Computed values

Formula & Symmetry & Case & Functional & Result \\
\hline
KMoAsCl2 & P-6m2 & on the lattice of KTiAsCl2 & LDA & electronic density of states near the Fermi level (within about 0.2 eV) 0.278 states/eV per atom; spin polarisation in the vicinity of the Fermi level -27.17 %; largest local spin magnetic moment μ_spin 1.093 μB \\
InAl2NSb2 & I-4m2 & - & PW91 & electronic density of states near the Fermi level (within about 0.2 eV) 0.360 states/eV per atom \\
TiVO4 & Cmmm & -2.4% biaxial strain in the (100) plane & LDA & electronic density of states near the Fermi level (within about 0.2 eV) 0.490 states/eV per atom; spin polarisation in the vicinity of the Fermi level 70.41 %; largest local spin magnetic moment μ_spin 0.696 μB \\
NaBi & P4/mmm & - & PBEsol+SOC & electronic density of states near the Fermi level (within about 0.2 eV) 0.321 states/eV per atom; mean Fermi velocity ⟨v_F⟩ 9.376 10⁵ m/s \\
WPt & P4/mmm & -3% uniaxial strain along [110] & PBE & electronic density of states near the Fermi level (within about 0.2 eV) 0.715 states/eV per atom; mean Fermi velocity ⟨v_F⟩ 4.616 10⁵ m/s; strain energy E_s 9.026 meV atom⁻¹; σ_uniaxial (tensile > 0) -5.826 GPa \\
NbWS3Se & P3m1 & +1% uniaxial strain along [11-20] & GFN1-xTB (tight binding) & electronic density of states near the Fermi level (within about 0.2 eV) 0.776 states/eV per atom; strain energy E_s 0.795 meV atom⁻¹; σ_uniaxial (tensile > 0) 1.390 GPa \\
NbCrAlC & P63mc & - & LDA & electronic density of states near the Fermi level (within about 0.2 eV) 0.565 states/eV per atom \\
Au2CuInSn4 & P2/m & +0.75% uniaxial strain along [100] & r2SCAN & electronic density of states near the Fermi level (within about 0.2 eV) 0.403 states/eV per atom; strain energy E_s 0.217 meV atom⁻¹; σ_uniaxial (tensile > 0) 0.461 GPa \\
TaHf2N3 & Cm & - & optB88-vdW & electronic density of states near the Fermi level (within about 0.2 eV) 0.496 states/eV per atom \\
VMoO5 & I4mm & - & WC & electronic density of states near the Fermi level (within about 0.2 eV) 0.291 states/eV per atom \\
ordered Sn0.5Ge0.5 & P63/mmc & - & LAK & electronic density of states near the Fermi level (within about 0.2 eV) 0.501 states/eV per atom; mean Fermi velocity ⟨v_F⟩ 11.10 10⁵ m/s \\
Ca2BiTaO6 & P4/mmm & - & LDA & electronic density of states near the Fermi level (within about 0.2 eV) 0.104 states/eV per atom \\
Pd2Te2SeS & Pm & - & PW91 & electronic density of states near the Fermi level (within about 0.2 eV) 0.421 states/eV per atom \\
Zn6Bi3As & R-3m & - & r2SCAN+D4 & electronic density of states near the Fermi level (within about 0.2 eV) 0.281 states/eV per atom \\
InLiO & P4/mmm & +3% biaxial strain in the (110) plane & LDA & electronic density of states near the Fermi level (within about 0.2 eV) 0.166 states/eV per atom; mean Fermi velocity ⟨v_F⟩ 7.119 10⁵ m/s \\
Fe2PtNi & Pmm2 & -1.5% biaxial strain in the (010) plane & WC & electronic density of states near the Fermi level (within about 0.2 eV) 0.870 states/eV per atom; mean Fermi velocity ⟨v_F⟩ 3.062 10⁵ m/s; spin polarisation in the vicinity of the Fermi level -41.62 %; largest local spin magnetic moment μ_spin 2.608 μB \\
FeNiB2 & Amm2 & +1% uniaxial strain along [010] & vdW-DF-C09 & electronic density of states near the Fermi level (within about 0.2 eV) 0.464 states/eV per atom; mean Fermi velocity ⟨v_F⟩ 2.952 10⁵ m/s; spin polarisation in the vicinity of the Fermi level 4.12 %; largest local spin magnetic moment μ_spin 0.908 μB \\
B2 MgAg & - & - & LAK & electronic density of states near the Fermi level (within about 0.2 eV) 0.277 states/eV per atom; mean Fermi velocity ⟨v_F⟩ 13.21 10⁵ m/s \\
PdCd3 & Pm-3m & - & AM05 & electronic density of states near the Fermi level (within about 0.2 eV) 0.305 states/eV per atom; mean Fermi velocity ⟨v_F⟩ 12.17 10⁵ m/s \\
Ti3Co3Ge2Si & P-6 & - & r2SCAN & electronic density of states near the Fermi level (within about 0.2 eV) 0.697 states/eV per atom \\
ZrTi2Cr2N5 & R3m & - & PBEsol & electronic density of states near the Fermi level (within about 0.2 eV) 0.365 states/eV per atom; spin polarisation in the vicinity of the Fermi level -16.39 %; largest local spin magnetic moment μ_spin 2.220 μB \\
KCuVN2 & P-4m2 & -1.5% biaxial strain in the (001) plane, other dimensions held & LDA & electronic density of states near the Fermi level (within about 0.2 eV) 0.468 states/eV per atom \\
SrGaAl2Si & P-3m1 & - & RPBE & electronic density of states near the Fermi level (within about 0.2 eV) 0.305 states/eV per atom \\
TaInS2 & P-6m2 & +1.5% uniaxial strain along [1-100] & PBEsol & electronic density of states near the Fermi level (within about 0.2 eV) 0.316 states/eV per atom; mean Fermi velocity ⟨v_F⟩ 5.028 10⁵ m/s; strain energy E_s 1.879 meV atom⁻¹; σ_uniaxial (tensile > 0) 2.147 GPa \\